When a Ti2C(100) slab (space group Pnma) (14.9 Å film) is calculated with HSE, the calculated band-gap energy is 0.00 eV.
When a neutral rhodium-site vacancy in SrRh4P3 (space group P4/mmm) (32-atom cell, from the pure elements) is calculated with GGA-PBEsol, the formation energy E_f is 2.11 eV.